First-principles data

1. AgBiCu₄ (F-43m): DFT (PBEsol) (remark: doubtful) near-Fermi-level density of states (DOS, window half-width ≈ 0.4 eV) 0.244 states/eV per atom
2. CaCu2GaGe (Imm2): MACE-MPA-0 (machine-learned potential) V/N 17.9 Å³/atom
3. In₄SSe₃ (Pm), ultrathin sheet, 2L: DFT-LDA calculated minimum direct band gap 0.995 eV
4. Cl₆LiRb₂Ti (P-3m1): MACE-MPA-0 (machine-learned potential) heat of formation -1.95 eV/atom
5. CuSbTi (I4/mmm), neutral Cu vacancy (VCu), 30-atom cell, μi = μi(pure element): SevenNet-l3i5 (machine-learned potential) ΔEf 0.39 eV
6. Co₈Ge₃Si₅ (R3), neutral interstitial B atom (Bᵢ), 64-atom cell, μi = μi(pure element): hybrid DFT (HSE06) (remark: doubtful: it includes the strain energy of another functional's geometry) ΔEf 2.54 eV
7. RhPt (I41/amd), (110) surface, 9.5 Å film: DFT (PBEsol) near-Fermi-level density of states (DOS, window half-width ≈ 0.2 eV) 1.717 states/eV per atom
8. N₅V₂W₃ (P-6m2), neutral vanadium vacancy (Vac_V), 40-atom simulation cell: DFT (r2SCAN) avg. 1NN radial relaxation around the defect (+ outward, − inward) 0.070 Å, maximum host-atom displacement 0.134 Å
9. MoNb₂Se₈W (P1), neutral Se vacancy (VSe) (site 7 of 8), 24-atom simulation cell: DFT (r2SCAN) (remark: doubtful: the average over energy may be far from the value at the Fermi level itself, and can even change the other way) near-Fermi-level density of states (DOS, window half-width ≈ 0.4 eV) 0.340 states/eV per atom
10. aluminum diboride (AlB₂) (P6/mmm), O-on-B substitution (OB), 3.12% O-doped: vdW-DF2 near-Fermi-level density of states (DOS, window half-width ≈ 0.4 eV) 0.132 states/eV per atom
11. FeGe₂RuSr (I-4m2), neutral Ru vacancy (VRu), 25-atom simulation cell: r²SCAN+rVV10 near-Fermi-level density of states (DOS, window half-width ≈ 0.4 eV) 0.470 states/eV per atom, degree of spin polarisation around EF -18.79 %, total spin moment ms of the cell 11.97 μ_B, maximum local spin moment 2.617 μ_B
12. AgCd₂Cu₃Ge₂Te₈ (C2): DFT (PBEsol) heat of formation -0.12 eV/atom
13. AlGaLa (P6₃/mmc), In-on-Al substitution (InAl), 1 of 8 replaced: r²SCAN+SOC (remark: doubtful: it includes the strain energy of another functional's geometry) ΔE_sub -0.02 eV
14. Ta₅W₄ (110) (I4/mmm), slab thickness = 13.7 Å: PET-OMAD-S (machine-learned potential) surface energy σ 2.91 J m-2
15. CdHg₄Te₅ (Cm), Ga-on-Hg substitution (GaHg) (site 2 of 2), 1 of 12 replaced: DFT (r2SCAN) (remark: doubtful) ΔE_sub 0.13 eV
16. CoNiPt₂Zr₄ (Pm): DFT (r2SCAN) volumetric mass density 10.16 g/cm^3, ⟨dNN⟩ 2.661 Å, cell length a 5.374 Å, lattice constant b 4.220 Å, cell parameter along the c axis 6.290 Å, ∠(a, c) of the conventional cell 90.20 deg
17. Pd4CuAgSn8 (C2/m): TM (remark: doubtful: it includes the strain energy of another functional's geometry) heat of formation -0.35 eV/atom
18. NiCu8Ga6 (R-3), (10-11) surface, 11.0 Å film: DFT-LDA electron work function 4.81 eV
19. Pt₂SnY₂ (P4/mbm): hybrid DFT (HSE06) (remark: doubtful: it includes the strain energy of another functional's geometry) heat of formation -1.28 eV/atom
20. CaF₄Mg (C2/c), neutral interstitial Cu atom (Cuᵢ), 24-atom simulation cell: hybrid DFT (HSE06) (remark: doubtful) calculated largest Eg near the Fermi energy 2.397 eV
21. Cd₂S₂SeSn (11-20) (P3m1), slab thickness = 4.0 Å: DFT (r2SCAN) ⟨dNN⟩ 2.518 Å, z_max − z_min of the slab's atomic positions 2.853 Å, shortest interatomic contact 2.422 Å
22. Nb2WS5Se (Cm), neutral Nb vacancy, 36-atom cell: r²SCAN+D3(BJ) near-Fermi-level density of states (DOS, window half-width ≈ 0.4 eV) 0.527 states/eV per atom
23. MnPt₃ (0001) (P6₃/mmc), slab thickness = 9.0 Å: PBEsol+DMFT maximum dynamically screened moment of a d shell in the paramagnetic state 4.016 μ_B, largest instantaneous d-shell magnetic moment 4.109 μ_B
24. Ba₃O₉SnTi₂ (P-3m1), neutral O vacancy (VO) (next to 2 Ti), 30-atom cell, μi = μi(pure element): DFT (r2SCAN) ΔEf 6.20 eV
25. Ga₃NPSb (Imm2): DFT-LDA (remark: without LO-TO splitting) highest phonon wavenumber at q = 0 (without LO–TO splitting) 432 cm⁻¹
26. Al₃Nb₂Rh (P6₃/mmc): SCAN near-Fermi-level density of states (DOS, window half-width ≈ 0.4 eV) 0.543 states/eV per atom
27. infinite-layer SrCuO2 (P4/mmm), N substituting for O, 1 in 16: DFT (PBEsol) near-Fermi-level density of states (DOS, window half-width ≈ 0.4 eV) 0.336 states/eV per atom
28. indium antimonide-I, N-on-Sb substitution (NSb), 1 of 16 replaced: DFT (r2SCAN) average nearest-neighbor distance at the 4-coordinate dopant site 2.257 Å
29. Al₄Ga₄Se₇Te (P3m1), Hg-on-Ga substitution (HgGa) (site 2 of 4), 1 of 16 replaced: TM (remark: doubtful: it includes the strain energy of another functional's geometry) ΔE_sub 1.43 eV
30. Au₆Cu₅ (Immm), Ag-on-Au substitution (AgAu) (next to 5 Au and 6 Cu), 1 of 18 replaced: DFT-LDA (remark: doubtful: it includes the strain energy of another functional's geometry) ΔE_sub 0.04 eV
31. AlAu₂ (001) (Pnma), slab thickness = 8.9 Å: hybrid DFT (HSE06) (remark: doubtful: it includes the strain energy of another functional's geometry) surface energy σ 1.19 J m-2
32. Ba₂MoO₄ (001) (I4/mmm), slab thickness = 13.5 Å: hybrid DFT (HSE06) near-Fermi-level density of states (DOS, window half-width ≈ 0.2 eV) 0.342 states/eV per atom